{"formula": "TiRuRhGe", "sg": "F-43m, cubic", "case": "at the lattice parameters of MnRuRhGe", "xc": "PBEsol+SOC", "density of states within about 0.2 eV of the Fermi energy [states/eV per atom]": 1.175}
{"formula": "Ag2HgSiSe3Te", "sg": "Cm", "case": "-0.75% biaxial strain in the (001) plane", "xc": "DFT (PBEsol)", "density of states within about 0.2 eV of the Fermi energy [states/eV per atom]": 0.059, "total energy per atom referenced to zero strain [meV per atom]": 0.388, "average in-plane stress (tensile positive) [GPa]": -0.318}